At the r2SCAN level, Ti4SnC2As (P-6m2, #187) (remark: metallic, and in good metals electrons carry most of the heat) shows a bulk over shear modulus of 1.46, a longitudinal sound speed of 7.14 km/s, a transverse sound speed of 4.27 km/s, a mean sound speed of 4.72 km/s, a Debye temperature of 582 K and a minimum lattice thermal conductivity of 1.5 W/(m K).
At the r2SCAN level, Ta3FeN (tantalum iron nitride) (Cmcm, #63) (remark: metallic, and in good metals electrons carry most of the heat) shows a bulk over shear modulus of 2.01, a longitudinal sound speed of 5.34 km/s, a transverse sound speed of 2.92 km/s, a mean sound speed of 3.25 km/s, a Debye temperature of 404 K and a minimum lattice thermal conductivity of 1.1 W/(m K).
At the r2SCAN+U level, CuMg30NiO32 (copper magnesium nickel oxide) (P4/mmm, #123) shows a bulk over shear modulus of 1.35, a longitudinal sound speed of 9.38 km/s, a transverse sound speed of 5.73 km/s, a mean sound speed of 6.32 km/s, a Debye temperature of 895 K and a minimum lattice thermal conductivity of 2.6 W/(m K).
At the r2SCAN level, Ba2Ca3Al5Sn intermetallic (P-6m2, #187) (remark: metallic, and in good metals electrons carry most of the heat) shows a bulk over shear modulus of 1.49, a longitudinal sound speed of 4.62 km/s, a transverse sound speed of 2.75 km/s, a mean sound speed of 3.04 km/s, a Debye temperature of 298 K and a minimum lattice thermal conductivity of 0.61 W/(m K).
According to r2SCAN+rVV10, Ag2CdSiTe2Se2 (C2) has a bulk over shear modulus of 3.31, a longitudinal sound speed of 3.34 km/s, a transverse sound speed of 1.55 km/s, a mean sound speed of 1.74 km/s, a Debye temperature of 171 K and a minimum lattice thermal conductivity of 0.39 W/(m K).
At the r2SCAN level, Ba2La2Ge4O13 (C2/c, #15) shows a bulk over shear modulus of 2.01, a longitudinal sound speed of 4.69 km/s, a transverse sound speed of 2.56 km/s, a mean sound speed of 2.86 km/s, a Debye temperature of 343 K and a minimum lattice thermal conductivity of 0.89 W/(m K).
According to r2SCAN, FePdPt6 intermetallic (P4/mmm, #123) (remark: metallic, and in good metals electrons carry most of the heat) has a bulk over shear modulus of 2.98, a longitudinal sound speed of 4.39 km/s, a transverse sound speed of 2.11 km/s, a mean sound speed of 2.38 km/s, a Debye temperature of 288 K and a minimum lattice thermal conductivity of 0.79 W/(m K).
At the r2SCAN+rVV10 level, AsTeSe3 (P21/m, #11) (remark: metallic, and in good metals electrons carry most of the heat) shows a bulk over shear modulus of 2.24, a longitudinal sound speed of 3.01 km/s, a transverse sound speed of 1.59 km/s, a mean sound speed of 1.78 km/s, a Debye temperature of 178 K and a minimum lattice thermal conductivity of 0.39 W/(m K).